1. gaseous Ni(NMe2), name: (dimethylamido)nickel: binary-encounter-Bethe (BEB) theory on G0W0 levels//ωB97X-D3(BJ) (remark: not checked against measurements) k_ion (Maxwellian electrons, kBT = 2 eV) 8.7e-16 m³/s, k_ion (Maxwellian electrons, kBT = 3 eV) 4.8e-15 m³/s, k_ion (Maxwellian electrons, kBT = 5 eV) 2.4e-14 m³/s, k_ion (Maxwellian electrons, kBT = 10 eV) 1e-13 m³/s
2. gaseous SnCl2(NEtMe), name: dichloro(ethylmethylamido)tin: binary-encounter-Bethe (BEB) theory on G0W0 levels//ωB97X-D3(BJ) (remark: not checked against measurements) k_ion (Maxwellian electrons, kBT = 2 eV) 7.6e-16 m³/s, k_ion (Maxwellian electrons, kBT = 3 eV) 5.8e-15 m³/s, k_ion (Maxwellian electrons, kBT = 5 eV) 3.5e-14 m³/s, k_ion (Maxwellian electrons, kBT = 10 eV) 1.7e-13 m³/s
3. gaseous Ta(iPr)F4, name: tetrafluoro(isopropyl)tantalum: binary-encounter-Bethe (BEB) theory on G0W0 levels//ωB97X-D3(BJ) (remark: not checked against measurements) k_ion (Maxwellian electrons, kBT = 2 eV) 1.4e-16 m³/s, k_ion (Maxwellian electrons, kBT = 3 eV) 1.6e-15 m³/s, k_ion (Maxwellian electrons, kBT = 5 eV) 1.4e-14 m³/s, k_ion (Maxwellian electrons, kBT = 10 eV) 8.9e-14 m³/s
4. gaseous Zn(dmae)2, name: bis(2-dimethylaminoethoxo)zinc: binary-encounter-Bethe (BEB) theory on G0W0 levels//ωB97X-D3(BJ) (remark: not checked against measurements) k_ion (Maxwellian electrons, kBT = 2 eV) 9.5e-16 m³/s, k_ion (Maxwellian electrons, kBT = 3 eV) 6.8e-15 m³/s, k_ion (Maxwellian electrons, kBT = 5 eV) 4.1e-14 m³/s, k_ion (Maxwellian electrons, kBT = 10 eV) 2.1e-13 m³/s
5. gaseous SiH2(OSiH3), name: dihydrido(siloxo)silicon: binary-encounter-Bethe (BEB) theory on G0W0 levels//ωB97X-D3(BJ) (remark: not checked against measurements) k_ion (Maxwellian electrons, kBT = 2 eV) 3e-16 m³/s, k_ion (Maxwellian electrons, kBT = 3 eV) 2.3e-15 m³/s, k_ion (Maxwellian electrons, kBT = 5 eV) 1.4e-14 m³/s, k_ion (Maxwellian electrons, kBT = 10 eV) 7.2e-14 m³/s
6. gaseous InFI, name: fluoroiodoindium: binary-encounter-Bethe (BEB) theory on G0W0 levels//ωB97X-D3(BJ) (remark: not checked against measurements) k_ion (Maxwellian electrons, kBT = 2 eV) 4.6e-16 m³/s, k_ion (Maxwellian electrons, kBT = 3 eV) 3.3e-15 m³/s, k_ion (Maxwellian electrons, kBT = 5 eV) 1.9e-14 m³/s, k_ion (Maxwellian electrons, kBT = 10 eV) 8.5e-14 m³/s
7. gaseous TiCl(NMe2), name: chloro(dimethylamido)titanium: binary-encounter-Bethe (BEB) theory on G0W0 levels//ωB97X-D3(BJ) (remark: not checked against measurements) k_ion (Maxwellian electrons, kBT = 2 eV) 8.6e-16 m³/s, k_ion (Maxwellian electrons, kBT = 3 eV) 5.3e-15 m³/s, k_ion (Maxwellian electrons, kBT = 5 eV) 2.8e-14 m³/s, k_ion (Maxwellian electrons, kBT = 10 eV) 1.3e-13 m³/s
8. gaseous WCl5(SH), name: pentachloro(sulfanyl)tungsten: binary-encounter-Bethe (BEB) theory on G0W0 levels//ωB97X-D3(BJ) (remark: not checked against measurements) k_ion (Maxwellian electrons, kBT = 2 eV) 5.9e-16 m³/s, k_ion (Maxwellian electrons, kBT = 3 eV) 5.4e-15 m³/s, k_ion (Maxwellian electrons, kBT = 5 eV) 3.7e-14 m³/s, k_ion (Maxwellian electrons, kBT = 10 eV) 1.9e-13 m³/s
9. gaseous YCl2(OtBu), name: (tert-butoxo)dichloroyttrium: binary-encounter-Bethe (BEB) theory on Hartree-Fock orbitals with an ωB97M-V threshold (remark: not checked against measurements) k_ion (Maxwellian electrons, kBT = 2 eV) 3.4e-16 m³/s, k_ion (Maxwellian electrons, kBT = 3 eV) 3.4e-15 m³/s, k_ion (Maxwellian electrons, kBT = 5 eV) 2.5e-14 m³/s, k_ion (Maxwellian electrons, kBT = 10 eV) 1.4e-13 m³/s
10. gaseous BH2(NH2), name: aminoborane: binary-encounter-Bethe (BEB) theory on G0W0 levels//ωB97X-D3(BJ) (remark: not checked against measurements) k_ion (Maxwellian electrons, kBT = 2 eV) 8.1e-17 m³/s, k_ion (Maxwellian electrons, kBT = 3 eV) 8.3e-16 m³/s, k_ion (Maxwellian electrons, kBT = 5 eV) 6.2e-15 m³/s, k_ion (Maxwellian electrons, kBT = 10 eV) 3.5e-14 m³/s
11. gaseous LiBr, name: lithium bromide: binary-encounter-Bethe (BEB) theory on G0W0 levels//ωB97X-D3(BJ) (remark: not checked against measurements) k_ion (Maxwellian electrons, kBT = 2 eV) 6.8e-16 m³/s, k_ion (Maxwellian electrons, kBT = 3 eV) 4.3e-15 m³/s, k_ion (Maxwellian electrons, kBT = 5 eV) 2.1e-14 m³/s, k_ion (Maxwellian electrons, kBT = 10 eV) 7.9e-14 m³/s
12. gaseous MoOCl(NH2), name: amidochlorooxomolybdenum: binary-encounter-Bethe (BEB) theory on G0W0 levels//ωB97X-D3(BJ) (remark: not checked against measurements; a ground state's spin is unsure) k_ion (Maxwellian electrons, kBT = 2 eV) 3.9e-16 m³/s, k_ion (Maxwellian electrons, kBT = 3 eV) 3e-15 m³/s, k_ion (Maxwellian electrons, kBT = 5 eV) 1.8e-14 m³/s, k_ion (Maxwellian electrons, kBT = 10 eV) 9.2e-14 m³/s
13. gaseous IBr, name: iodine monobromide: binary-encounter-Bethe (BEB) theory on G0W0 levels//ωB97X-D3(BJ) (remark: not checked against measurements) k_ion (Maxwellian electrons, kBT = 2 eV) 4.2e-16 m³/s, k_ion (Maxwellian electrons, kBT = 3 eV) 3.2e-15 m³/s, k_ion (Maxwellian electrons, kBT = 5 eV) 1.9e-14 m³/s, k_ion (Maxwellian electrons, kBT = 10 eV) 8.4e-14 m³/s
14. gaseous Cu(acac)(NCMe), name: (acetonitrile)(acetylacetonato)copper: binary-encounter-Bethe (BEB) theory on Hartree-Fock orbitals with an ωB97M-V threshold (remark: not checked against measurements; its ionization threshold is unsure) k_ion (Maxwellian electrons, kBT = 2 eV) 8.6e-16 m³/s
15. gaseous TaF4(NHtBu), name: (tert-butylamido)tetrafluorotantalum: binary-encounter-Bethe (BEB) theory on G0W0 levels//ωB97X-D3(BJ) (remark: not checked against measurements) k_ion (Maxwellian electrons, kBT = 2 eV) 1.9e-16 m³/s, k_ion (Maxwellian electrons, kBT = 3 eV) 2.1e-15 m³/s, k_ion (Maxwellian electrons, kBT = 5 eV) 1.8e-14 m³/s, k_ion (Maxwellian electrons, kBT = 10 eV) 1.2e-13 m³/s
16. gaseous CuS, name: copper monosulfide: binary-encounter-Bethe (BEB) theory on G0W0 levels//ωB97X-D3(BJ) (remark: not checked against measurements) k_ion (Maxwellian electrons, kBT = 2 eV) 4e-16 m³/s, k_ion (Maxwellian electrons, kBT = 3 eV) 2.6e-15 m³/s, k_ion (Maxwellian electrons, kBT = 5 eV) 1.3e-14 m³/s, k_ion (Maxwellian electrons, kBT = 10 eV) 5.8e-14 m³/s